{"formula": "Ti2HgC2", "sg": "P4mm, No. 99", "case": "-1.5% uniaxial strain along [110]", "xc": "PBEsol", "computed E_g [eV]": 0.00}
{"formula": "ordered Ta0.5Nb0.5Ru", "sg": "P4/mmm, No. 123", "xc": "PBE", "remark": "doubtful: it includes the strain energy of another functional's geometry", "formation energy from the elements [eV per atom]": -0.23}
{"formula": "MgZrRuGa", "sg": "F-43m, No. 216", "xc": "PBEsol", "unit-cell parameter a [Å]": 6.427, "ρ_calc [g/cc]": 7.163, "mean nearest-neighbour distance [Å]": 2.783}
{"formula": "ZrTa", "sg": "Cmmm, No. 65", "xc": "LDA", "computed E_g [eV]": 0.00}